formula & method & remark & result \\
\hline
Zn0.9375Cd0.0625S0.25Se0.75/AlP heterojunction grown on GaAs0.5P0.5(110) & HSE06 + spin-orbit coupling & - & band offset VBM(Zn0.9375Cd0.0625S0.25Se0.75) − VBM(AlP) -0.0959 eV; calculated bandgap of Zn0.9375Cd0.0625S0.25Se0.75 2.42 eV; calculated bandgap of AlP 2.17 eV \\
P31c Si3N4(10-10) on Cmcm La3TaO7(001) & r²SCAN+rVV10 with HSE06 band edges & - & band offset VBM(Si3N4) − VBM(La3TaO7) 0.958 eV; band offset CBM(Si3N4) − CBM(La3TaO7) 2.17 eV \\
AlP/GaAs0.125P0.625Sb0.25 on GaP(001) & HSE06 + spin-orbit coupling & - & band offset CBM(GaAs0.125P0.625Sb0.25) − CBM(AlP) 0.437 eV; band offset VBM(AlP) − VBM(GaAs0.125P0.625Sb0.25) -1.45 eV; calculated bandgap of AlP 2.20 eV; calculated bandgap of GaAs0.125P0.625Sb0.25 1.19 eV \\
Cd0.625Zn0.375Se/MgSe0.0625S0.9375 heterojunction grown on InP(001) & HSE06 + spin-orbit coupling & - & band offset CBM(MgS0.9375Se0.0625) − CBM(Zn0.375Cd0.625Se) 1.25 eV; band offset VBM(Zn0.375Cd0.625Se) − VBM(MgS0.9375Se0.0625) 1.24 eV; calculated bandgap of Cd0.625Zn0.375Se 1.62 eV; calculated bandgap of MgSe0.0625S0.9375 4.12 eV \\
P42/mnm SnO2(100) on R-3 SbI3(10-11), fit 2 & r²SCAN+rVV10 & - & interface separation energy 0.273 J/m^2; d_min (film–substrate) 2.25 angstrom; interfacial dipole energy 0.569 eV \\
K on BAs (001) & r²SCAN & - & interfacial energy σ -0.194 J/m^2 \\
tetragonal Hf3Ge2 (100) on a cubic BeS (110) substrate & r²SCAN+rVV10 with HSE06 band edges & this method failed a lab check: a barrier's change between two metals on one substrate & Schottky barrier height for electrons 1.28 eV; Schottky barrier height for holes 2.80 eV \\
hexagonal Co (10-10)/orthorhombic ScGe2 (010) interface & r²SCAN+rVV10 & - & interface separation energy 3.72 J/m^2; d_min (film–substrate) 2.29 angstrom; work function difference (Co minus ScGe2) -0.305 eV \\